DFT results

At the PBE+D3(BJ) level, TiSn2Se6 (C2/m, No. 12) shows a mean spacing of the layers of 5.789 Å.
At the PBE+D3(BJ) level, GaNbS2Se2 (Pm, No. 6) shows a mean spacing of the layers of 5.743 Å.
According to r2SCAN+D3(BJ), Ga4Se3S (Cm, No. 8) has a mean spacing of the layers of 7.975 Å.
At the PBE+D3(BJ) level, BiSb3Te6 (Pm) shows a mean spacing of the layers of 9.995 Å.
According to PBE+D3(BJ), Hf2ZrS2Se4 (Cm, No. 8) has a mean spacing of the layers of 5.974 Å.
According to PBE+D3(BJ), Hf3S5Se (Cm, No. 8) has a mean spacing of the layers of 5.842 Å.
At the PBE+D3(BJ) level, arsenic triselenide (P2_1/c, No. 14) shows a mean spacing of the layers of 4.839 Å.
According to r2SCAN+D3(BJ), ZrSSe (C2/m, No. 12) has a mean spacing of the layers of 6.065 Å.
At the r2SCAN+D3(BJ) level, Mo2ReS3Se3 (Cm, No. 8) shows a mean spacing of the layers of 6.276 Å.
At the PBE+D3(BJ) level, PbSnI4 (P2/m, No. 10) shows a mean spacing of the layers of 6.964 Å.
At the rev-vdW-DF2 level, a free-standing 2D crystal of sudovikovite (platinum diselenide) (2 monolayers) (remark: doubtful) shows a mean spacing of the layers of 5.206 Å.
According to PBE+D3(BJ), SnPt3S2Se6 (P2/m, No. 10) has a mean spacing of the layers of 5.165 Å.
At the r2SCAN+D3(BJ) level, BiSbSeTe2 (C2/m, No. 12) shows a mean spacing of the layers of 10.20 Å.
At the PBE+D3(BJ) level, ZrSnSe2Te2 (P2/m, No. 10) shows a mean spacing of the layers of 6.395 Å.
According to PBE+D3(BJ), HfSnSe2Te2 (Pm, No. 6) has a mean spacing of the layers of 6.455 Å.
At the PBE+D3(BJ) level, Zr2SSe2Te (Pm) shows a mean spacing of the layers of 6.240 Å.
At the PBE+D3(BJ) level, a free-standing 2D crystal of SnTaVS6 (P312, No. 149) (2 monolayers) shows a mean spacing of the layers of 5.536 Å.
According to PBE+D3(BJ), ZrVS2Se2 (Pm, No. 6) has a mean spacing of the layers of 5.772 Å.
According to PBE+D3(BJ), TiSnSe4 (P2/m, No. 10) has a mean spacing of the layers of 5.842 Å.
According to PBE+D3(BJ), WMoS3Se (Pm, No. 6) has a mean spacing of the layers of 6.106 Å.
At the PBE+D3(BJ) level, ScSbTe3 (P2/m) shows a mean spacing of the layers of 10.07 Å.
According to PBE+D3(BJ), W2Se3Te (C2/m, No. 12) has a mean spacing of the layers of 6.552 Å.
According to PBE+D3(BJ), MgCdCl4 (P2/c, No. 13) has a mean spacing of the layers of 5.824 Å.
At the rev-vdW-DF2 level, CrPt3Se8 (P2/m) shows a mean spacing of the layers of 5.109 Å.